Simulation summary

* Eu-Au compound EuAu3 in P6_3/mmc: r2SCAN meta-GGA mean atomic volume 22.3 Å^3/atom
* RbFeF3 in C2/m: r2SCAN meta-GGA mean atomic volume 15.1 Å^3/atom
* lithium nickel oxide Li3Ni4O8 in C2/m: r2SCAN+U mean atomic volume 8.8 Å^3/atom
* manganese copper zinc carbide Mn6CuZnC2 in Fm-3m: r2SCAN meta-GGA mean atomic volume 12.4 Å^3/atom
* LuNiIn2 in Cmcm: r2SCAN meta-GGA mean atomic volume 19.8 Å^3/atom
* potassium copper manganese sulfide KCuMnS2 in Cccm: DFT (PBE) mean atomic volume 20.3 Å^3/atom
* BaCaMg4Sb4 in P-3m1: r2SCAN meta-GGA mean atomic volume 30.5 Å^3/atom
* Ta-Ni-Ga compound Ta2Ni2Ga in P4/mbm: r2SCAN meta-GGA mean atomic volume 14.3 Å^3/atom